{"formula": "trigonal HfTi2N3", "sg": "P-3m1, #164", "case": "neutral V_Hf, supercell size: 24 atoms", "xc": "PBE", "density of states within about 0.4 eV of the Fermi level [states/eV per atom]": 0.355}
{"formula": "monoclinic Hf2S3Se", "sg": "Cm, #8", "case": "two-dimensional crystal, layer count 2", "xc": "rVV10", "hole mass (harmonic mean over directions) [m_e]": 0.221}
{"formula": "YCl", "sg": "R-3m", "xc": "LDA (VWN)", "density of states within about 0.2 eV of the Fermi level [states/eV per atom]": 1.571, "mean Fermi velocity [10⁵ m/s]": 0.866}
{"formula": "monoclinic TaSbO5", "sg": "Pm, #6", "xc": "LDA", "lattice constant a [Å]": 3.838, "lattice constant b [Å]": 3.813, "lattice constant c [Å]": 6.691, "density [g/cm³]": 6.708, "mean distance to the nearest neighbour [Å]": 1.913, "mean distance from Ta to its 6 nearest neighbours [Å]": 1.982}
{"formula": "monoclinic zirconium titanate (ZrTiO4)", "sg": "P21, #4", "case": "(001) surface plane, 10.3 Å thick", "xc": "SevenNet-0 (machine-learned potential)", "surface energy [J/m2]": 1.97}
{"formula": "trigonal Ta2Nb2CN3", "sg": "P3m1, #156", "case": "neutral V_Ta (next to 3 C and 3 N), relative to the pure elements, supercell of 32 atoms", "xc": "PBE", "formation energy [eV]": 3.84}
{"formula": "indium antimonide-I", "case": "(110) surface plane, 9.4 Å thick", "xc": "PBE", "surface energy [J/m2]": 0.35}
{"formula": "AuSn4", "case": "(001) surface slab, thickness ≈ 10 Å", "xc": "rev-vdW-DF2", "work function [eV]": 4.33}
{"formula": "monoclinic HfSSe", "sg": "P2/m, #10", "case": "two-dimensional crystal, layer count 2", "xc": "optB88-vdW", "hole mass (harmonic mean over directions) [m_e]": 0.196}
{"formula": "tetragonal VNbO4", "sg": "P-421m, #113", "case": "neutral N_i, relative to the pure elements, supercell of 24 atoms", "xc": "PBEsol", "formation energy [eV]": 3.11}
{"formula": "cubic BaLaFe2O6", "sg": "Fm-3m, #225", "xc": "PBEsol", "volume [Å³/atom]": 11.5}
{"formula": "Ta2W", "sg": "P4/mmm", "case": "(110) surface, 4.6 Å film", "xc": "r2SCAN+rVV10", "remark": "doubtful: it includes the strain energy of another functional's geometry", "surface energy [J/m2]": 3.13}
{"formula": "β-germanium nitride", "sg": "P63/m, #176", "case": "(0001) surface plane, 4.7 Å thick", "xc": "PBE", "electron affinity [eV]": 5.71}
{"formula": "NaNbO3", "sg": "R3c", "case": "(11-20) surface, 11.0 Å film", "xc": "PBE0@PBE", "electron affinity [eV]": 2.94}
{"formula": "tetragonal SnSiO4", "sg": "I-4, #82", "case": "(100) surface plane, 13.1 Å thick", "xc": "PBEsol", "electron affinity [eV]": 5.54}
{"formula": "tetragonal BaFe2PAs", "sg": "I4mm, #107", "xc": "revPBE", "density of states within about 0.2 eV of the Fermi level [states/eV per atom]": 0.591}